| Compound | Space group | Method | Result |
|---|---|---|---|
| hexagonal Ga₄Pt₆La | P6̄m2 | r2SCAN meta-GGA | electric field gradient Vzz at La -8.47 ×10²¹ V/m²; (Vxx − Vyy)/Vzz at the La site 0.00; magnitude of the La quadrupole coupling constant 42.2 MHz; frequency of the uppermost La NQR line 9.05 MHz |
| hexagonal WScB₄ | P6/mmm | r2SCAN meta-GGA | volume per atom 9.2 Å³/atom |
| TlV(SO4)2 | P-3 | r2SCAN+U | mean net atomic charge of Tl from Bader analysis 0.89 e; mean net atomic charge of V from Bader analysis 2.08 e; mean net atomic charge of S from Bader analysis 4.10 e; mean net atomic charge of O from Bader analysis -1.40 e |
| triclinic VKI₄ | P1̄ | r2SCAN+U+rVV10 | CBM effective mass 11.00 m_0 |
| monoclinic TiCr₂Na₂S₆ | C2/m | HSE06 hybrid DFT | calculated band gap 1.81 eV |
| orthorhombic Zr₂HfSc₃ | Pmmn | r2SCAN meta-GGA | average Bader volume per Sc atom 16.4 Å^3; average Bader volume per Hf atom 35.0 Å^3; average Bader volume per Zr atom 29.5 Å^3 |
| rhombohedral BiLi₆Sb | R3̄m | r2SCAN meta-GGA | mean net atomic charge of Li from Bader analysis 0.86 e; mean net atomic charge of Bi from Bader analysis -2.56 e; mean net atomic charge of Sb from Bader analysis -2.61 e |
| Sc3ZrPt12 | P4/mmm | r2SCAN meta-GGA | formation energy per atom -1.13 eV/atom |
| tetragonal CuKRb₂F₆ | I4/m | r2SCAN meta-GGA | NN Cu–F separation 1.89 Å; NN K–F separation 2.50 Å; NN Rb–F separation 2.98 Å |
| monoclinic PtRh₂Ba₈ | C2/m | r2SCAN+rVV10 | Ba 5p orbital occupancy per atom 6.0; mean energy of the filled barium 5p states measured from the Fermi level -14.08 eV; Rh 4d orbital occupancy per atom 9.1; mean energy of the filled rhodium 4d states measured from the Fermi level -1.84 eV; Pt 5d orbital occupancy per atom 9.5; mean energy of the filled platinum 5d states measured from the Fermi level -2.87 eV |
| Cu2InAlTe4 | I-42m | r2SCAN + SOC | valence-band spin-orbit splitting ΔSO 0.48 eV; valence-band spin splitting 0.00 meV; conduction-band spin splitting 15 meV; spin-splitting strength α in the conduction band 0.48 eV Å |
| orthorhombic AlGaPt₄Sc₂ | Amm2 | r2SCAN meta-GGA | ρλ figure of merit along the worst transport axis 25.0 ×10⁻¹⁶ Ω m² |
| VRuRhZn | F-43m | r2SCAN meta-GGA | unscreened Drude plasma energy 1.78 eV; position of the lowest plasmon resonance 15.03 eV; solar absorptivity of the opaque material 36 %; visible light transmittance of a 10 nm film 7 %; interband ε2 averaged over 800–2500 nm 35 |
| tetragonal Pd₂MgCa₂ | P4/mbm | r2SCAN meta-GGA | Pd 4d orbital occupancy per atom 9.7; mean energy of the filled palladium 4d states measured from the Fermi level -2.85 eV |
| cubic GaMgYCa | F4̄3m | r2SCAN meta-GGA | formation energy per atom -0.32 eV/atom |
| Co2AsP | Pmn21 | r2SCAN meta-GGA | Co 3d orbital occupancy per atom 8.0; mean energy of the filled cobalt 3d states measured from the Fermi level -2.45 eV; As 4s orbital occupancy per atom 1.7; mean energy of the filled arsenic 4s states measured from the Fermi level -12.36 eV; As 4p orbital occupancy per atom 3.5; mean energy of the filled arsenic 4p states measured from the Fermi level -5.07 eV |